HfMoN2 (space group No. 187); optB88-vdW; density of states within about 0.4 eV of the Fermi energy 0.445 states/eV per atom
CsCrTe2 (space group R-3m), (11-20) surface, 6.2 Å film; r2SCAN; specific surface energy 0.32 J m-2
ZrBr2I2 (space group No. 15); r²SCAN+D3(BJ); volume per atom 36.8 Å³ per atom
TaTi5 (space group No. 191); EAM (force field); Voigt–Reuss–Hill shear modulus 32.30 GPa; modulus of elasticity (Hill average) 88.58 GPa; elastic constant C11 184.8 GPa; elastic constant C12 108.0 GPa; elastic constant C13 53.83 GPa; elastic constant C33 232.0 GPa